compound  symmetry  method  magnetization M [Bohr magnetons per atom]
K2NaRuO5  P31, No. 144  r2SCAN meta-GGA  0.00
HfPb  P4/nmm  GGA-PBEsol  0.00
wurtzite AlP  P63mc, No. 186  r2SCAN+rVV10  0.00
K5Ba3Bi4Hf4O24  P-42m, No. 111  r2SCAN meta-GGA  0.00